{"formula": "trigonal Cu3Bi2PS6", "sg": "P-3m1", "xc": "rev-vdW-DF2", "theoretical bandgap [eV]": 0.0}